Q: What does r2SCAN give for LiBeP in P4/nmm?
A: The dω/dP of the highest-frequency phonon is 6.5 cm-1/GPa, the mode Grüneisen parameter of the highest-frequency phonon is 0.65, the minimum of −∂ln ωi/∂ln V over modes with ωi ≥ 50 cm-1 is 0.42 and the bulk modulus of elasticity is 64 GPa.

Q: What does r2SCAN give for Ba₂Ag₂NiO₂Se₂ in No. 139?
A: The dω/dP of the highest-frequency phonon is 6.4 cm-1/GPa, the mode Grüneisen parameter of the highest-frequency phonon is 1.17, the minimum of −∂ln ωi/∂ln V over modes with ωi ≥ 50 cm-1 is 0.71 and the bulk modulus of elasticity is 65 GPa.

Task: estimate the r2SCAN result for BaRh2Ge2 in I4/mmm.
Answer: dω/dP of the highest-frequency phonon 3.0 cm-1/GPa, mode Grüneisen parameter of the highest-frequency phonon 0.73, minimum of −∂ln ωi/∂ln V over modes with ωi ≥ 50 cm-1 0.4 and bulk modulus of elasticity 63 GPa

Task: estimate the r2SCAN result for Nb₁₀Si₆C in No. 162.
Answer: dω/dP of the highest-frequency phonon 3.5 cm-1/GPa, mode Grüneisen parameter of the highest-frequency phonon 1.29, minimum of −∂ln ωi/∂ln V over modes with ωi ≥ 50 cm-1 0.8 and bulk modulus of elasticity 211 GPa

Q: What does r2SCAN give for ZnGaPS in R3m?
A: The dω/dP of the highest-frequency phonon is 5.8 cm-1/GPa, the mode Grüneisen parameter of the highest-frequency phonon is 1.26, the minimum of −∂ln ωi/∂ln V over modes with ωi ≥ 50 cm-1 is -0.9 and the bulk modulus of elasticity is 82 GPa.

Q: What does r2SCAN give for Mo₂C in No. 164?
A: The dω/dP of the highest-frequency phonon is 2.9 cm-1/GPa, the mode Grüneisen parameter of the highest-frequency phonon is 1.36, the minimum of −∂ln ωi/∂ln V over modes with ωi ≥ 50 cm-1 is 1.06 and the bulk modulus of elasticity is 283 GPa.
As measured, Mo2C (phase not stated) has a bulk modulus of 307 GPa.

Task: estimate the r2SCAN result for D019 WIr3 in P63/mmc.
Answer: dω/dP of the highest-frequency phonon 1.4 cm-1/GPa, mode Grüneisen parameter of the highest-frequency phonon 2.67, minimum of −∂ln ωi/∂ln V over modes with ωi ≥ 50 cm-1 1.6 and bulk modulus of elasticity 380 GPa

Task: estimate the r²SCAN+rVV10 result for Zn₄Te₃Se in No. 215.
Answer: dω/dP of the highest-frequency phonon 7.5 cm-1/GPa, mode Grüneisen parameter of the highest-frequency phonon 2.16, minimum of −∂ln ωi/∂ln V over modes with ωi ≥ 50 cm-1 -1.5 and bulk modulus of elasticity 55 GPa